1. TiAl3 in I4/mmm, Ru migration by the vacancy mechanism, starting from Ru on Al's site and a vacancy of Al, whose lowest pair has Ru moved to Ti's site: PBEsol on r2SCAN geometries (remark: the same calculation in r2SCAN missed its lab check; an upper bound) Ea for diffusion at constant cv 0.69 eV
2. MoC in P-6m2, vacancy-mediated Mg diffusion, Mo-site substitutional–vacancy pair, vacancy also on the Mo site: RPBE on r2SCAN geometries (remark: the same calculation in r2SCAN missed its lab check) Ea for diffusion at constant cv 2.35 eV
3. VN in P-6m2, Be migration by the vacancy mechanism, on V's site, paired with a vacancy of V: PBEsol on r2SCAN geometries (remark: the same calculation in r2SCAN missed its lab check; a structure wasn't relaxed in its final electronic state) Ea for diffusion at constant cv 1.58 eV
4. WC in P-6m2, vacancy-mediated Ir diffusion, C-site substitutional–vacancy pair, vacancy also on the C site: optB86b-vdW on r2SCAN geometries (remark: the same calculation in r2SCAN missed its lab check) Ea for diffusion at constant cv 2.53 eV
5. Ti5Si3 in P63/mcm, Y migration by the vacancy mechanism, on Ti's site, paired with a vacancy of Ti: RPBE on r2SCAN geometries (remark: the same calculation in r2SCAN missed its lab check; an upper bound) Ea for diffusion at constant cv 2.58 eV
6. HfB2 in P6/mmm, Si migration by the vacancy mechanism, on Hf's site, paired with a vacancy of Hf: PBEsol on r2SCAN geometries (remark: the same calculation in r2SCAN missed its lab check; may not be converged with the cell's size) Ea for diffusion at constant cv 3.97 eV
7. RhSi in Pnma, vacancy-mediated Cu diffusion, substitutional on the Rh site, paired with a Rh vacancy, b < a < c setting: PBEsol on r2SCAN geometries (remark: the same calculation in r2SCAN missed its lab check; an upper bound) Ea for diffusion at constant cv 2.63 eV
8. ZrB₂ in P6/mmm, vacancy-mediated Y diffusion, Zr-site substitutional–vacancy pair, vacancy also on the Zr site: PBEsol on r2SCAN geometries (remark: the same calculation in r2SCAN missed its lab check; may not be converged with the cell's size) Ea for diffusion at constant cv 6.26 eV
9. V₂AlC in P6₃/mmc, vacancy-mediated Hf diffusion, Al-site substitutional–vacancy pair, vacancy also on the Al site: RPBE on r2SCAN geometries (remark: the same calculation in r2SCAN missed its lab check) Ea for diffusion at constant cv 0.85 eV
10. OsAl in Pm-3m, vacancy-mediated Ti diffusion, Al-site substitutional–vacancy pair, vacancy also on the Al site: r²SCAN (remark: this method missed its lab check) Ea for diffusion at constant cv 4.60 eV
11. Mo₃Si in Pm-3n, vacancy-mediated Pd diffusion, Mo-site substitutional–vacancy pair, vacancy also on the Mo site: RPBE on r2SCAN geometries (remark: the same calculation in r2SCAN missed its lab check; an upper bound) Ea for diffusion at constant cv 1.75 eV
12. HfC in Fm-3m, vacancy-mediated Rh diffusion, C-site substitutional–vacancy pair, vacancy also on the C site: RPBE on r2SCAN geometries (remark: the same calculation in r2SCAN missed its lab check) Ea for diffusion at constant cv 2.65 eV
13. RhAl in Pm-3m, vacancy-mediated Ge diffusion, Rh-site substitutional–vacancy pair, vacancy also on the Rh site: r²SCAN (remark: this method missed its lab check; an upper bound) Ea for diffusion at constant cv 3.30 eV
14. Ta₂N in P-31m, vacancy-mediated Ir diffusion, Ta-site substitutional–vacancy pair, vacancy also on the Ta site: r²SCAN (remark: this method missed its lab check) Ea for diffusion at constant cv 2.81 eV
15. AuAl₂ in Fm-3m, vacancy-mediated Sn diffusion, Al-site substitutional–vacancy pair, vacancy also on the Al site: optB86b-vdW on r2SCAN geometries (remark: the same calculation in r2SCAN missed its lab check) Ea for diffusion at constant cv 0.56 eV
16. Nb2N in P-31m, Ir migration by the vacancy mechanism, on Nb's site, paired with a vacancy of Nb: optB86b-vdW on r2SCAN geometries (remark: the same calculation in r2SCAN missed its lab check) Ea for diffusion at constant cv 2.36 eV
17. Ni2Al3 in P-3m1, Ca migration by the vacancy mechanism, on Al's site, paired with a vacancy of Al: r²SCAN (remark: this method missed its lab check) Ea for diffusion at constant cv 0.57 eV
18. NiAl in Pm-3m, vacancy-mediated Ir diffusion, initial configuration Ir on Al site plus V(Al), ground-state pair has Ir shifted to the Ni site: optB86b-vdW on r2SCAN geometries (remark: the same calculation in r2SCAN missed its lab check; a lower, disordered structure isn't counted; an upper bound) Ea for diffusion at constant cv 1.71 eV
19. Ti₂CN in I4₁/amd, vacancy-mediated Ge diffusion, alloy with ordered site occupancy, diffusing atom at a Ti lattice site, forming a pair with a missing Ti atom: PBEsol on r2SCAN geometries (remark: the same calculation in r2SCAN missed its lab check) Ea for diffusion at constant cv 3.85 eV
20. Ru₂Al₃ in I4/mmm, vacancy-mediated Hf diffusion, Al-site substitutional–vacancy pair, vacancy also on the Al site: PBEsol on r2SCAN geometries (remark: the same calculation in r2SCAN missed its lab check; a lower, disordered structure isn't counted; an upper bound) Ea for diffusion at constant cv 1.35 eV
21. IrAl in Pm-3m, Co migration by the vacancy mechanism, on Al's site, paired with a vacancy of Al: optB86b-vdW on r2SCAN geometries (remark: the same calculation in r2SCAN missed its lab check) Ea for diffusion at constant cv 2.85 eV
22. NiSi₂ in Fm-3m, vacancy-mediated Rh diffusion, Ni-site substitutional–vacancy pair, vacancy also on the Ni site: r²SCAN (remark: this method missed its lab check; an upper bound) Ea for diffusion at constant cv 4.19 eV
23. IrO₂ in P4₂/mnm, vacancy-mediated Rh diffusion, Ir-site substitutional–vacancy pair, vacancy also on the Ir site: RPBE on r2SCAN geometries (remark: the same calculation in r2SCAN missed its lab check) Ea for diffusion at constant cv 3.90 eV
24. Ni₂Si in Pnma, vacancy-mediated W diffusion, substitutional on the Ni site, paired with a Ni vacancy, b < a < c setting: r²SCAN (remark: this method missed its lab check) Ea for diffusion at constant cv 1.66 eV
25. ZrSi₂ in Cmcm, vacancy-mediated Ge diffusion, replacing Si, paired with a vacancy on the Si sublattice, axis lengths c < a < b: r²SCAN (remark: this method missed its lab check) Ea for diffusion at constant cv 1.25 eV
26. RuAl in Pm-3m, vacancy-mediated Os diffusion, Al-site substitutional–vacancy pair, vacancy also on the Al site: optB86b-vdW on r2SCAN geometries (remark: the same calculation in r2SCAN missed its lab check; an upper bound; a lower path may be missing; the vacancy wasn't relaxed in its final electronic state) Ea for diffusion at constant cv 3.53 eV
27. NbN in P-6m2, vacancy-mediated Mn diffusion, Nb-site substitutional–vacancy pair, vacancy also on the Nb site: optB86b-vdW on r2SCAN geometries (remark: the same calculation in r2SCAN missed its lab check) Ea for diffusion at constant cv 2.51 eV
28. ScAl in Pm-3m, vacancy-mediated vanadium diffusion, Sc-site substitutional–vacancy pair, vacancy also on the Sc site: RPBE on r2SCAN geometries (remark: the same calculation in r2SCAN missed its lab check; the whole cell distorts, so it may depend on the cell's size; an upper bound) Ea for diffusion at constant cv 1.17 eV
29. MoP in P-6m2, Ir migration by the vacancy mechanism, on Mo's site, paired with a vacancy of Mo: PBEsol on r2SCAN geometries (remark: the same calculation in r2SCAN missed its lab check; a structure wasn't relaxed in its final electronic state; a saddle isn't fully relaxed; an upper bound) Ea for diffusion at constant cv 3.76 eV
30. Ni₃Si in Pm-3m, vacancy-mediated Co diffusion, Ni-site substitutional–vacancy pair, vacancy also on the Ni site: RPBE on r2SCAN geometries (remark: the same calculation in r2SCAN missed its lab check; an upper bound) Ea for diffusion at constant cv 0.97 eV
31. WSi₂ in I4/mmm, vacancy-mediated Re diffusion, W-site substitutional–vacancy pair, vacancy also on the W site: optB86b-vdW on r2SCAN geometries (remark: the same calculation in r2SCAN missed its lab check; may not be converged with the cell's size; a structure wasn't relaxed in its final electronic state; an upper bound) Ea for diffusion at constant cv 6.48 eV
32. TiSi₂ in Cmcm, vacancy-mediated Rh diffusion, replacing titanium, paired with a titanium vacancy, with a < c < b: RPBE on r2SCAN geometries (remark: the same calculation in r2SCAN missed its lab check) Ea for diffusion at constant cv 3.76 eV